Simulation summary

We ran r2SCAN+D3(BJ) on monoclinic Sn2NbS6 [C2/m] and found that its density of states within about 0.2 eV of the Fermi level is 0.203 states/eV per atom.
When rhombohedral NiCoNb2Si2 [R-3m] is calculated with AM05, the density of states within about 0.2 eV of the Fermi level is 0.968 states/eV per atom.